DFT results

CdNiO2 in R-3m was studied in GGA-PBEsol, where its volume equals 10.8 A^3/atom.

Within PET-MAD-S 1.6 (machine-learned potential), CsCl-type PdIn is found to have a volume of 17.6 A^3/atom.

HfSiC2 in P63mc (+1.5% biaxial strain in the (10-10) plane) was studied in r²SCAN, where its calculated lowest direct band-gap energy E_dir equals 1.318 eV.

Within GGA-PBEsol, Ba2Ti2Fe2As4O in I4/mmm (remark: doubtful) is found to have a density of states within about 0.4 eV of the Fermi energy of 0.693 states/eV per atom.